First-principles data

Compound	Space group	Functional	Shortest center-to-vertex distance in the Nb coordination polyhedron [Å]	Distance from Nb to its farthest first-shell neighbor [Å]
Ta₃Nb₃As₃Sb₂P	#5	r2SCAN	2.597	2.744
TaNb₃As₂P₂	#8	r2SCAN	2.533	2.633
Ba₂CaNbO₆	#12	r2SCAN	1.987	1.988